First-principles data

Ni$_2$PtGa in #123
functional: r²SCAN
C$_{11}$: 294 GPa
C$_{12}$: 182 GPa
C$_{13}$: 166 GPa
C$_{33}$: 293 GPa
C$_{44}$: 125 GPa
C$_{66}$: 110 GPa